Within r2SCAN+rVV10, EtOH adsorbed on GaAs(110), with one OH on each top Ga and one H on each top As (associative (non-dissociative) adsorption at 0.74 nm⁻²) (remark: the surface is metastable, as it has a lower form) is found to have a Bader net charge on the adsorbed molecule or its fragments of 0.01 e and a shift in the local vacuum level above the surface upon adsorption of -0.08 eV. Ti(NMe2)4 adsorbed on bare β-Si3N4(0001) (coverage 0.67 per nm², intact) was studied in r2SCAN+rVV10 (remark: the surface is metastable, as it has a lower form; at best metastable, as a reacted form is lower in r2SCAN+rVV10), where its Bader net charge on the adsorbed molecule or its fragments equals -0.25 e and its shift in the local vacuum level above the surface upon adsorption equals -2.32 eV. Within rev-vdW-DF2, ZrCp adsorbed on Al-terminated D023-ZrAl3(110) is found to have a net adsorbate charge (Bader partitioning of the electron density) of 0.65 e, a ΔΦ (after minus before adsorption) at one adsorbate per 1.47 nm² of -0.09 eV and a harmonic ν_max of the adsorbate of 3156 1/cm. Within rev-vdW-DF2, Al(CH3)2 on the Al-terminated (100) surface of RuAl precovered with 14.9 F/nm² (simulation cell of 1.07 nm² in the surface plane) (remark: the surface itself rearranges) is found to have a net adsorbate charge (Bader partitioning of the electron density) of 0.95 e, a change in surface work function after adsorption of -0.45 eV and a harmonic ν_max of the adsorbate of 3013 1/cm.